InGaZnO4 quenched into the amorphous state at 270 K ps⁻¹, O atom (bonded to 3 In at 2.12 to 2.18 Å), quenched structure 1, no defects by r2SCAN (remark: such values missed their lab check; a learned potential made the glass) -> ¹⁷O C_Q 4.05 MHz, electric field gradient asymmetry parameter 0.81